First-principles data

At the HSE06+D3(BJ) level, monoclinic S2Se4TiZr2 [C2/m] (+2.25% biaxial strain in the (010) plane) shows a calculated band gap of 0.8 eV.

According to HSE06+D3(BJ), trigonal AlGePS [P3m1] has a calculated band gap of 1.2 eV.

At the optB88-vdW level, cubic AuNaTe [F-43m] shows a calculated band gap of 0.0 eV.

According to DFT (PBEsol), rhombohedral AlBiCd2O6 [R3] (on the lattice of Mg2AlBiO6) has a calculated band gap of 0.9 eV.